Computed values

- gas-phase dissociation 4-MeOC6H4NH2 → C6H6N (SMILES Nc1cc[c]cc1) + OCH3, parent molecule: 4-methoxyaniline: r2SCAN-D4//ωB97X-D3(BJ) (remark: not checked against measurements) bond dissociation energy (BDE) at 0 K 3.96 eV
- HfF4(100) surface, ligand transfer F* + SiCl2(CH3)2 → Cl* + SiFCl(CH3)2, which hands Cl to a top Hf atom (originally bonded to 6 F), 1.52 nm² cell: HSE06-D3(BJ)//r2SCAN+rVV10 (remark: not checked against measurements) ΔE_ads before reaction (negative if bound) -0.90 eV, overall reaction energy, separated reactants to separated products -0.22 eV, energy of the adsorbed products relative to the separated reactants, before desorption -0.88 eV, product desorption energy 0.65 eV
- diamond cubic silicon, substitutional Fe impurity, charge -1, spin 5/2, about Td symmetry, nucleus: Si with 4 Si at 2.35 to 2.36 Å, 5.94 Å from the atom with the most spin, mean of 12 alike: DD-PBE0 on HSE06 geometries Voronoi spin population of the atom 0.021 electrons
- dissociative electron attachment to gas-phase RuBr(CO)2 yielding Br⁻ and Ru(CO)2: B2GP-PLYP-D3(BJ)//ωB97X-D3(BJ) (remark: not checked against measurements) 0 K thermochemical threshold energy 0.00 eV
- the gas-phase dissociative electron attachment e⁻ + GeCl(NMe2) → GeCl⁻ + NMe2: r2SCAN-D4//ωB97X-D3(BJ) (remark: not checked against measurements) 0 K thermochemical threshold energy 1.78 eV
- Ir(CH3C(O)CC(CH3)O)(acac)2 adsorbed on Ir(111) precovered with 15.5 Si per nm², 1.61 nm² cell, acac: acetylacetonate: r2SCAN+rVV10//rev-vdW-DF2 (remark: the same calculation in rev-vdW-DF2 missed its lab check on clean surfaces; an adsorbed state may be short-lived; it binds differently on the clean surface) adsorption energy penalty vs. the clean surface (positive = weaker binding) -0.04 eV
- sapphire (alumina), C–vacancy complex (C_Al–V_Al), charge -1, spin 1/2, about C1 symmetry, nucleus: Al with 6 O at 1.80 to 2.05 Å, 1.94 Å from the atom with the most spin: PBEsol on HSE06 geometries (remark: the isotropic part lacks core polarization) isotropic component of the aluminum-27 hyperfine interaction -14.2 MHz, axial hyperfine coupling constant b of ²⁷Al with A∥ = a + 2b 0.52 MHz
- Pca2₁ Hf0.5Zr0.5O2 with an uncompensated oxygen-vacancy concentration of 1.56% of the O sublattice, (111) film at -2% biaxial strain, one quasi-random Hf16Zr16O63 cell, single domain, axis 1 the long one and 3 along the polarization as counted from fluorite: r2SCAN+rVV10 (remark: not checked against measurements) elastic modulus C11 434 GPa, elastic modulus C22 409 GPa, elastic modulus C33 369 GPa, elastic modulus C23 135 GPa, elastic modulus C13 135 GPa, elastic modulus C12 183 GPa
- low-density a-InGaZnO4 (ρ = 5.24 g/cm³), O atom (bonded to 4 In; 3.67 Å from the defect) at interstitial H (charge +1; as a hydroxyl; nearest metals Zn at 2.4 Å, Zn at 2.4 Å, In at 2.7 Å, In at 2.7 Å and In at 2.7 Å): r²SCAN (remark: such values missed their lab check; a learned potential made the glass) ¹⁷O NMR quadrupolar coupling parameter C_Q -1.07 MHz, quadrupolar asymmetry 0.88
- La,Nb-codoped polar orthorhombic ZrO2 (Pca2₁) with 6.25% La and 6.25% Nb on the cation sites, stress-free, one quasi-random Zr28La2Nb2O64 cell, single domain, axis 1 the long one and 3 along the polarization as counted from fluorite: LDA (remark: not checked against measurements) elastic modulus C44 81 GPa, elastic modulus C55 84 GPa, elastic modulus C66 120 GPa
- reaction RuO(MeCp)* → Ru(MeCp)* + O* on Ru(0001): harmonic transition-state theory on rev-vdW-DF2 (remark: this method missed its lab check on barriers) log10 of the forward rate coefficient in s⁻¹ at 200 °C 11.1, log10 of the forward rate coefficient in s⁻¹ at 300 °C 11.4, log10 of the forward rate coefficient in s⁻¹ at 400 °C 11.6, 300 °C reverse rate constant per site at unit coverages, log10(k/s⁻¹) 5.5
- monoclinic hafnium oxide (P21/c), Fe substitutional on Hf, charge -2, spin 2, about C1 symmetry, nucleus: Hf with 7 O at 1.96 to 2.29 Å, 3.85 Å from the atom with the most spin: DD-PBE0 on HSE06 geometries Voronoi spin population of the atom 0.005 electrons
- tetragonal (P42/nmc) Hf0.5Zr0.5O2 with La on 6.25% of the cation sites, Si on 3.12% of the cation sites and compensating vacancies on 1.56% of the O sites, stress-free, one quasi-random Zr15Hf14La2SiO63 cell: r2SCAN+rVV10 (remark: the tetragonal cell is distorted, and is tetragonal only on average) effective number of nearest neighbors of Si 4.0, average bond distance of Si to its bonded neighbors 1.668 Å, effective number of nearest neighbors of O 3.2, average bond distance of O to its bonded neighbors 2.118 Å
- amorphous-phase Ga2O3, O atom (bonded to 3 Ga; 1.61 Å from the defect) at an O vacancy holding two H (charge +2; as one H on metal and a hydroxyl; the missing O was bonded to 3 Ga; nearest metals Ga at 1.8 Å, Ga at 1.9 Å, Ga at 2.2 Å, Ga at 2.8 Å and Ga at 2.9 Å): r²SCAN (remark: such values missed their lab check; a learned potential made the glass) ¹⁷O NMR quadrupolar coupling parameter C_Q -4.39 MHz, quadrupolar asymmetry 0.75
- gas-phase reaction Ru(CH2CHCH2)2(cod) → Ru(cyclo[CH2CH2CHCHCH2CHCHCH])(CH2CHCH2) + CH3CHCH2, cod: 1,5-cyclooctadiene: r2SCAN-D4//PBE0-D3(BJ) (remark: not checked against measurements) enthalpy of reaction at 298 K 127.4 kJ mol⁻¹
- Al(CH3)2Br* fragmentation step giving Al(CH3)Br* + CH3* on an Mo(111) slab: harmonic transition-state theory on optB88-vdW//rev-vdW-DF2 (remark: the same calculation in rev-vdW-DF2 missed its lab check on barriers) log10 of the forward rate coefficient in s⁻¹ at 200 °C 7.1, log10 of the forward rate coefficient in s⁻¹ at 300 °C 8.0, log10 of the forward rate coefficient in s⁻¹ at 400 °C 8.7, 300 °C reverse rate constant per site at unit coverages, log10(k/s⁻¹) 8.4, log₁₀ of the surface reaction probability per collision from the gas phase at 300 °C 0.0
- CaMo6S8 (R-3), r2SCAN structure: r²SCAN ballistic-limit conductance per cross-sectional area, current crossing the (0001) plane 0.240 ×10¹⁵ S/m², ballistic-limit conductance per cross-sectional area, current crossing the (10-10) plane 0.197 ×10¹⁵ S/m², ballistic-limit conductance per cross-sectional area, current crossing the (11-20) plane 0.194 ×10¹⁵ S/m², ballistic-limit conductance per cross-sectional area, current crossing the (10-11) plane 0.214 ×10¹⁵ S/m²
- phosphosilicate glass with one P to eight Si (modelled as Si32P4O74), reaction Si-O + NH3 → Si-NH2 + H-O of one molecule with one Si-O bond, at one 1.61 Å bond picked as typical, with the attacked Si bonded to 4 O, and the leaving O to 2 Si at an angle of 156° to the bond, at the transition state: r2SCAN+rVV10 (remark: the glass is a bond-switching model; the attacked bond doesn't fully break; a higher saddle may lie on the way) Bader charge on Si at the site of attack 3.24 e, Bader charge on the leaving O atom -1.53 e, net Bader charge on the reacting molecule's N -1.59 e, net Bader charge on the transferring H 0.56 e
- stepped 4H-SiC(0001) surface with bilayer steps, H-terminated except at the reaction site, reaction C2H4(g) → C2H4* (addition to dangling bonds; one C atom bonds to the bare site) at a bare C atom at a step's edge, a neighbouring C bears H, 2.62 nm² cell: transition-state theory on rev-vdW-DF2//r2SCAN+rVV10 (remark: r2SCAN+rVV10 missed its lab check on barriers) log10(rate/s⁻¹) per free site from the gas at 1 Torr, 1100 °C 1.8, log10(rate/s⁻¹) per free site from the gas at 1 Torr, 1350 °C 2.0, log10(rate/s⁻¹) per free site from the gas at 1 Torr, 1600 °C 2.1
- CuAu-I ordered InGaAs2 (P-4m2), As self-interstitial, an ordered alloy, in its lowest form at each charge: DD-r2SCAN (remark: not checked against measurements) relaxation volume in charge state +1 with the Fermi level at the valence band maximum 31.7 Å^3, relaxation volume (charge state +1, electron reservoir at the CBM) 47.6 Å^3, formation energy shift per percent of tensile biaxial (001) strain, q = +1, at E_F = E_V -258 meV/%, min ∂E_form/∂ε for uniaxial stress along tetragonal [100], tension positive, minimum taken over orientations, charge state q = +1, ε_F = VBM -142 meV/%, upper limit over orientations of the formation energy vs. tensile strain slope, [100] uniaxial stress in the tetragonal setting, charge +1, Fermi energy at the valence band edge -111 meV/%
- beta-Si3N4 (P63/m), C on Si's site, charge +1, Cs symmetry: PBEsol at r2SCAN's lattice interatomic distance d_C–N from the defect C, averaged over 3 adjacent N atoms 1.399 Å
- vapor-phase SiH2 insertion into a bond of RhCl3 producing Rh(SiH2Cl)Cl2: transition-state theory with Eckart tunneling on CCSD(T)//ωB97X-D3(BJ) (remark: the same calculation in ωB97M-V missed its lab check on rates; in ωB97M-V at 300 °C it's limited by collisions, so only an upper bound; a ground state's spin is unsure; needs a change of spin, so may be far slower; overstated, as the saddle lies below the reactants; may be far slower at low pressure; its basis overbinds saddles with such heavy atoms, so the barrier is probably too low) log10 of the singlet-channel high-pressure limiting rate coefficient in cm³ molecule⁻¹ s⁻¹ at 100 °C -9.4, log10 of the singlet-channel high-pressure limiting rate coefficient in cm³ molecule⁻¹ s⁻¹ at 200 °C -9.3, log10 of the singlet-channel high-pressure limiting rate coefficient in cm³ molecule⁻¹ s⁻¹ at 300 °C -9.3, log10 of the singlet-channel high-pressure limiting rate coefficient in cm³ molecule⁻¹ s⁻¹ at 400 °C -9.2
- CH3NCCH2* → CH3NCCH* + H* on the Sc/Si-terminated ScSi(010) surface (lattice constants c < a < b): r2SCAN+rVV10//rev-vdW-DF2 (remark: not checked against measurements) ΔE_r (each adsorbed species calculated separately) -0.17 eV
- initially bare Cu(111), after adsorbing 27.3 F per nm², reaction 1/2 F2(g) → F(surface), 0.66 nm² cell: rev-vdW-DF2//r2SCAN+rVV10 (remark: r2SCAN+rVV10 missed its lab check; a rebuilt layer, which a real surface needn't reach; its electronic state is in doubt) mean ΔE_rxn from zero up to this coverage -2.46 eV, mean differential reaction energy over the coverage step from 18.2 per nm² to this coverage -2.36 eV
- zinc-blende InP (F-43m), interstitial Cu, in the lowest form on its migration path: r²SCAN (remark: this method missed its lab check) lowest principal value of the force dipole tensor at defect charge q = +1, Fermi level at the top of the valence band (positive when it dilates the crystal) 3.3 eV, median eigenvalue of P_ij for q = +1 and E_F = E_v (positive = lattice expansion) 3.3 eV, maximum eigenvalue of the elastic dipole tensor P_ij for q = +1 and E_F = E_VBM (positive = expansive) 5.1 eV
- gas-phase negative ion formation via e⁻ + SiH(OSiH3) → Si(OSiH3)⁻ + H: PBE0-D3(BJ)//ωB97X-D3(BJ) (remark: not checked against measurements) 0 K thermochemical threshold energy 2.11 eV
- Ti substituting for Al at the Σ5 (210)[001] symmetric tilt grain boundary in L12 Al3Sc, 2.68 solute atoms per nm²: LDA + Landauer transport (remark: the same calculation in r2SCAN missed its lab check on pure metals' clean boundaries; what a magnetic solute adds depends strongly on the functional; the functionals differ on the solute's moment; may not be converged; its magnetic state is unsure) spin-resolved specific resistance (spin up) 5.28 fΩ m², specific resistance, ↓ spin channel only 5.21 fΩ m²
- a-GaZnO (Ga:Zn = 2:1), Ga atom (neighbours O at 1.83, 1.84, 1.84 and 1.90 Å; nearest metal Zn at 3.00 Å; 4.76 Å from the defect) at an O vacancy (charge +1; the missing O was bonded to 2 Ga and 1 Zn; nearest metals Ga at 1.8 Å, Zn at 2.4 Å, Ga at 3.0 Å, Ga at 3.1 Å and Ga at 3.2 Å): r²SCAN (remark: not checked against measurements; a learned potential made the glass; this method's Ga and In couplings were 30 to 70% too small in two measured radicals; the isotropic part lacks core polarization; this form is never the stable one in HSE06) ⁶⁹Ga isotropic hyperfine coupling constant 73.8 MHz, ⁶⁹Ga principal hyperfine coupling (smallest in magnitude) 70.8 MHz, intermediate-magnitude principal component of the gallium-69 hyperfine interaction 71.2 MHz, largest-magnitude ⁶⁹Ga A-tensor principal component 79.3 MHz
- SiCl2(CH3)2 on Ni(111): RPBE//rev-vdW-DF2 (remark: the same calculation in rev-vdW-DF2 missed its lab check) binding energy to the surface (negative if bound) 0.35 eV, ΔE_f [CH4(g)/SiH4(g)/HCl(g)/H2(g) reference] -0.66 eV
- gas-phase reaction SiH3(GeH3) → SiH2 + GeH4: ωB97M-V (remark: this method missed its lab check; the saddle lies below the separated products) enthalpy of activation at 298 K (one step) 199.3 kJ mol⁻¹, Gibbs free energy of activation at 298 K and 1 bar (one step) 197 kJ mol⁻¹, Gibbs free energy of activation at 500 K and 1 bar (one step) 197 kJ mol⁻¹, Gibbs free energy of activation at 700 K and 1 bar (one step) 196 kJ mol⁻¹, ΔS‡ (298 K, 1 bar), one step 6 J/(mol K)
- gaseous Cl2, name: chlorine: ωB97M-V//ωB97X-D3(BJ) Cl 3p contribution to the orbital occupied by the extra electron at the optimized anion geometry 98 %, √⟨r²⟩ of the excess-electron orbital at the anion's equilibrium structure 1.7 Å
- zinc-blende GeSi (F-43m), Ag on Si's site, with the pure elements as reservoirs: rev-vdW-DF2 with HSE06 band edges (remark: not checked against measurements) E_form (E_F at midgap) 2.05 eV, thermodynamically stable charge state at E_F = E_VBM + E_g/2 0.00 e